According to r2SCAN+U, Ti4O5 (I4/m) has a root-mean-square displacement of Ti along one axis at 0 K of 0.039 Å and a root-mean-square displacement of O along one axis at 0 K of 0.052 Å.

At the r2SCAN+rVV10 level, PSr (P-62m, hexagonal) shows a root-mean-square displacement of Sr along one axis at 0 K of 0.042 Å and a root-mean-square displacement of P along one axis at 0 K of 0.054 Å.

According to DFT (r2SCAN), BeSe2Zn (Pna21, orthorhombic) has a root-mean-square displacement of Zn along one axis at 0 K of 0.047 Å, a root-mean-square displacement of Be along one axis at 0 K of 0.069 Å and a root-mean-square displacement of Se along one axis at 0 K of 0.040 Å.

At the r2SCAN+rVV10 level, Ba3In2P4 (Pnnm, orthorhombic) shows a root-mean-square displacement of Ba along one axis at 0 K of 0.041 Å, a root-mean-square displacement of In along one axis at 0 K of 0.040 Å and a root-mean-square displacement of P along one axis at 0 K of 0.053 Å.

According to DFT (r2SCAN), BiO3Sc (R-3, rhombohedral) has a root-mean-square displacement of Bi along one axis at 0 K of 0.033 Å, a root-mean-square displacement of Sc along one axis at 0 K of 0.041 Å and a root-mean-square displacement of O along one axis at 0 K of 0.060 Å.

According to r2SCAN+rVV10, P2Sr3 (Ia-3, cubic) has a root-mean-square displacement of Sr along one axis at 0 K of 0.046 Å and a root-mean-square displacement of P along one axis at 0 K of 0.056 Å.

At the DFT (r2SCAN) level, BIrPd (Fdd2, orthorhombic) shows a root-mean-square displacement of Ir along one axis at 0 K of 0.027 Å, a root-mean-square displacement of Pd along one axis at 0 K of 0.037 Å and a root-mean-square displacement of B along one axis at 0 K of 0.061 Å.

At the r2SCAN+U level, double perovskite La2NiO6Pt shows a root-mean-square displacement of La along one axis at 0 K of 0.033 Å, a root-mean-square displacement of Ni along one axis at 0 K of 0.039 Å, a root-mean-square displacement of Pt along one axis at 0 K of 0.025 Å and a root-mean-square displacement of O along one axis at 0 K of 0.057 Å.

At the DFT (r2SCAN) level, BeCdSe2 (Pna21, orthorhombic) shows a root-mean-square displacement of Cd along one axis at 0 K of 0.044 Å, a root-mean-square displacement of Be along one axis at 0 K of 0.070 Å and a root-mean-square displacement of Se along one axis at 0 K of 0.042 Å.

At the DFT (r2SCAN) level, MoSi2-type Ti2Zn (I4/mmm, tetragonal) shows a root-mean-square displacement of Ti along one axis at 0 K of 0.044 Å and a root-mean-square displacement of Zn along one axis at 0 K of 0.046 Å.

At the DFT (r2SCAN) level, Sr2ScAlO5 (Ima2) shows a root-mean-square displacement of Sr along one axis at 0 K of 0.041 Å, a root-mean-square displacement of Sc along one axis at 0 K of 0.040 Å, a root-mean-square displacement of Al along one axis at 0 K of 0.042 Å and a root-mean-square displacement of O along one axis at 0 K of 0.060 Å.

At the DFT (r2SCAN) level, B2Na2O7Y2 (P21/c, monoclinic) shows a root-mean-square displacement of Na along one axis at 0 K of 0.067 Å, a root-mean-square displacement of Y along one axis at 0 K of 0.035 Å, a root-mean-square displacement of B along one axis at 0 K of 0.053 Å and a root-mean-square displacement of O along one axis at 0 K of 0.059 Å.

According to r2SCAN+rVV10, AgBi2ClSe3 (P21/m, monoclinic) has a root-mean-square displacement of Ag along one axis at 0 K of 0.053 Å, a root-mean-square displacement of Bi along one axis at 0 K of 0.038 Å, a root-mean-square displacement of Se along one axis at 0 K of 0.045 Å and a root-mean-square displacement of Cl along one axis at 0 K of 0.064 Å.

At the DFT (r2SCAN) level, hexagonal O3Y2 (P-3m1, trigonal) shows a root-mean-square displacement of Y along one axis at 0 K of 0.035 Å and a root-mean-square displacement of O along one axis at 0 K of 0.058 Å.

At the r2SCAN+U+rVV10 level, C4H8MnN2O6 (C2/c, monoclinic) shows a root-mean-square displacement of N along one axis at 0 K of 0.084 Å, a root-mean-square displacement of H along one axis at 0 K of 0.151 Å, a root-mean-square displacement of Mn along one axis at 0 K of 0.050 Å, a root-mean-square displacement of C along one axis at 0 K of 0.073 Å and a root-mean-square displacement of O along one axis at 0 K of 0.076 Å.

According to r2SCAN+U, CrTiWO6 (P42nm) has a root-mean-square displacement of Cr along one axis at 0 K of 0.035 Å, a root-mean-square displacement of Ti along one axis at 0 K of 0.040 Å, a root-mean-square displacement of W along one axis at 0 K of 0.027 Å and a root-mean-square displacement of O along one axis at 0 K of 0.052 Å.

At the r2SCAN+rVV10 level, PtSe2 (R-3m) shows a root-mean-square displacement of Pt along one axis at 0 K of 0.030 Å and a root-mean-square displacement of Se along one axis at 0 K of 0.039 Å.

According to DFT (r2SCAN), half-Heusler GeNiTi has a root-mean-square displacement of Ti along one axis at 0 K of 0.039 Å, a root-mean-square displacement of Ni along one axis at 0 K of 0.038 Å and a root-mean-square displacement of Ge along one axis at 0 K of 0.036 Å.

At the r2SCAN+U level, FeMgO14P4V (P1, triclinic) shows a root-mean-square displacement of Mg along one axis at 0 K of 0.054 Å, a root-mean-square displacement of Fe along one axis at 0 K of 0.040 Å, a root-mean-square displacement of V along one axis at 0 K of 0.039 Å, a root-mean-square displacement of P along one axis at 0 K of 0.040 Å and a root-mean-square displacement of O along one axis at 0 K of 0.059 Å.

At the DFT (r2SCAN) level, BNOSr (P21/c, monoclinic) shows a root-mean-square displacement of Sr along one axis at 0 K of 0.040 Å, a root-mean-square displacement of B along one axis at 0 K of 0.052 Å, a root-mean-square displacement of O along one axis at 0 K of 0.059 Å and a root-mean-square displacement of N along one axis at 0 K of 0.056 Å.

According to DFT (r2SCAN), F6Li2Pt (P42/mnm, tetragonal) has a root-mean-square displacement of Li along one axis at 0 K of 0.088 Å, a root-mean-square displacement of Pt along one axis at 0 K of 0.030 Å and a root-mean-square displacement of F along one axis at 0 K of 0.062 Å.

According to DFT (r2SCAN), CuMn4AlSe8 (F-43m) has a root-mean-square displacement of Cu along one axis at 0 K of 0.050 Å, a root-mean-square displacement of Mn along one axis at 0 K of 0.047 Å, a root-mean-square displacement of Al along one axis at 0 K of 0.053 Å and a root-mean-square displacement of Se along one axis at 0 K of 0.044 Å.

According to DFT (r2SCAN), HoNaO7P2 (P21/c, monoclinic) has a root-mean-square displacement of Na along one axis at 0 K of 0.070 Å, a root-mean-square displacement of Ho along one axis at 0 K of 0.033 Å, a root-mean-square displacement of P along one axis at 0 K of 0.041 Å and a root-mean-square displacement of O along one axis at 0 K of 0.062 Å.

At the DFT (r2SCAN) level, CoFe7 (Im-3m, cubic) shows a root-mean-square displacement of Fe along one axis at 0 K of 0.039 Å and a root-mean-square displacement of Co along one axis at 0 K of 0.038 Å.